[HSE06 + SOC] monoclinic SrTeS2 in #15, holes: thermoelectric power (TEP) at 600 K with doping of 1e+18 per cubic centimetre = 765 μV/K, thermoelectric power (TEP) at 600 K with doping of 1e+19 per cubic centimetre = 567 μV/K, thermoelectric power (TEP) at 600 K with doping of 1e+20 per cubic centimetre = 368 μV/K, thermoelectric power (TEP) at 600 K with doping of 1e+21 per cubic centimetre = 168 μV/K
[r²SCAN + SOC] cubic perovskite rubidium lead trifluoride in #221, holes: thermoelectric power (TEP) at 600 K with doping of 1e+18 per cubic centimetre = 447 μV/K, thermoelectric power (TEP) at 600 K with doping of 1e+19 per cubic centimetre = 254 μV/K, thermoelectric power (TEP) at 600 K with doping of 1e+20 per cubic centimetre = 96 μV/K